{"compound": "Ag1 Ca5 Pt2", "space_group": "I4/mcm", "method": "DFT (r2SCAN)", "bare Drude plasma energy [eV]": 2.90, "lowest plasmon energy [eV]": 9.76, "−ε1/ε2 at 633 nm": 0.68, "solar absorptance of an opaque sample [%]": 40, "T_lum (film thickness 10 nm) [%]": 43, "energy width ΔE of the hyperbolic window [eV]": 0.00}
{"compound": "Rb2CdBr3Cl", "space_group": "Immm", "method": "r2SCAN+rVV10", "theoretical minimum direct energy gap [eV]": 3.45}
{"compound": "C5 Nb5 Ti1", "space_group": "C2/m", "method": "DFT (r2SCAN)", "ρλ figure of merit along the worst transport axis [×10⁻¹⁶ Ω m²]": 21.3}
{"compound": "Bi1 Cu7 O12", "space_group": "Im-3", "method": "DFT (r2SCAN)", "Néel temperature [K]": 495, "mean-field estimate of the ordering temperature [K]": 678, "Curie–Weiss θ [K]": -682, "width of the magnon spectrum [meV]": 347, "speed of the fastest magnons [km/s]": 110}
{"compound": "Ac1 Mg2 N4 V1", "space_group": "Pmn2_1", "method": "DFT (r2SCAN)", "nearest-neighbour V–N distance [Å]": 1.80, "nearest-neighbour Mg–N distance [Å]": 2.07, "nearest-neighbour Ac–N distance [Å]": 2.48}
{"compound": "C3 O2 Y8", "space_group": "C2/m", "method": "DFT (r2SCAN)", "remark": "metallic, and in good metals electrons carry most of the heat", "ratio of bulk to shear moduli (K/G)": 1.57, "vl [km/s]": 5.59, "transverse acoustic velocity [km/s]": 3.28, "average speed of sound [km/s]": 3.63, "Debye temperature (ΘD) [K]": 400, "minimum lattice thermal conductivity [W/(m K)]": 0.92}
{"compound": "La3PtBi", "space_group": "Pnma", "method": "r2SCAN+rVV10", "average QTAIM atomic volume of La [Å3]": 26.7, "average QTAIM atomic volume of Pt [Å3]": 36.9, "average QTAIM atomic volume of Bi [Å3]": 44.0}
{"compound": "Sc2CuAu", "space_group": "Fm-3m", "method": "DFT (r2SCAN)", "nearest-neighbour Sc–Au distance [Å]": 2.87, "nearest-neighbour Sc–Cu distance [Å]": 2.87}